Q: What does r2SCAN meta-GGA give for B4PAs2Sb in R3m (+1% biaxial strain in the (11-20) plane)?
A: The lowest optical phonon at the zone centre (negative if imaginary) is 94.17 cm⁻¹.

Task: estimate the HSE06 hybrid DFT result for In4PSb3 in R3m (-4.5% biaxial strain in the (0001) plane, other dimensions held).
Answer: density of states within about 0.2 eV of the Fermi level 0.022 states/eV per atom, energy relative to the unstrained cell 53.20 meV/atom and mean in-plane stress, positive in tension -6.397 GPa